At the r²SCAN+rVV10 level, a rearranged form of bare β-Si3N4(0001), after replacing 2.7 N per nm² by 3 Br each (1.50 nm² cell) (remark: a rebuilt layer, which a real surface needn't reach; from a provisional projection) shows a mean Br-Si ICOHP for added bromine bonded to 1 Si of -6.96 eV and an ICOBI_avg (Br–Si) for added Br with 1 Br–Si bonds of 0.92.